Calculated properties

Task: estimate the AM05 result for NaLiO2 in P-6m2 (remark: doubtful: it includes the strain energy of another functional's geometry).
Answer: E_mix (ref. LiO and NaO, both P-6m2) 175.7 meV per atom